Simulation summary

AgWTa₂P₂S₂ (space group P6̄m2)
functional: DFT (PBEsol)
magnetization M: 0.00 μB/atom

π-GeS (space group P213)
functional: r2SCAN+rVV10
theoretical density: 4.09 g/cm³
crystal binding energy relative to isolated atoms: 3.81 eV/atom
measured: GeS (Pnma): cohesive energy 715 kJ/mol (heats of formation); GeS (amorphous): density 3.31 g/cm³ (red-brown form, specific gravity)

SrAg2GeS4 (space group I222)
functional: r2SCAN meta-GGA
theoretical density: 4.62 g/cm³
energy relative to the most stable decomposition products: -25 meV/atom
crystal binding energy relative to isolated atoms: 3.78 eV/atom
measured: SrAg2GeS4 (tetragonal, I-42m): density 4.688 g/cm³ (calculated from X-ray cell)

FeMgLaCaO₆ (space group Pc)
functional: HSE06 hybrid DFT
computed electronic band gap: 2.64 eV